Computed values

B19 TiAu [Pmma]
functional: PBEsol
net magnetization: 0.2 μB/atom